4H-SiC, F-on-C substitution (FC), 4H polytype, charge +2, spin 1/2, on the quasi-cubic site of C, about Cs symmetry, nucleus: F with 2 Si at 1.87 to 1.90 Å, part of the defect, 2.5 Å from the atom with the most spin
functional: r²SCAN on HSE06 geometries
remark: this charge is never the stable one
atomic spin population (Voronoi partitioning): 0.119 electrons

zinc-blende SiGe, vacancy–B defect pair (VSi–BSi), an ordered alloy, charge 0, spin 1/2, about Cs symmetry, nucleus: Si with 4 Ge at 2.41 Å, 6.1 Å from the atom with the most spin
functional: r²SCAN on HSE06 geometries
atomic spin population (Voronoi partitioning): 0.014 electrons

alpha-quartz SiO2 in P3221, interstitial C, charge +1, spin 1/2, about C1 symmetry, nucleus: Si with 3 O at 1.58 to 1.59 Å and 1 C at 2.00 Å, 2.64 Å from the atom with the most spin
functional: DD-PBE0 on HSE06 geometries
remark: a lower, rearranged state exists
atomic spin population (Voronoi partitioning): 0.097 electrons

diamond cubic Si in Fd-3m, As on Si's site next to a vacancy of Si, charge 0, spin 1/2, about Cs symmetry, nucleus: Si with 4 Si at 2.34 to 2.38 Å, 5.91 Å from the atom with the most spin, mean of 2 alike
functional: DFT-HSE06
atomic spin population (Voronoi partitioning): 0.023 electrons
spin-up minus spin-down s occupation in the atom's PAW sphere: 0.002 electrons
p-orbital spin population in the atom's PAW sphere: 0.010 electrons

β-Si$_{3}$N$_{4}$, P-on-Si substitution (PSi), charge -2, spin 1/2, about C1 symmetry, nucleus: Si with 4 N at 1.72 to 1.74 Å, 5.18 Å from the atom with the most spin
functional: r²SCAN on HSE06 geometries
remark: this charge is never the stable one
atomic spin population (Voronoi partitioning): 0.002 electrons

monoclinic HfO$_{2}$ in P2$_{1}$/c, vacancy–Mg defect pair (VO–MgHf), charge +1, spin 1/2, on the O site with 3 Hf at a mean 2.08 Å, about C1 symmetry, nucleus: Hf with 7 O at 2.04 to 2.26 Å, 4.62 Å from the atom with the most spin
functional: r²SCAN on HSE06 geometries
remark: this charge is never the stable one
atomic spin population (Voronoi partitioning): 0.002 electrons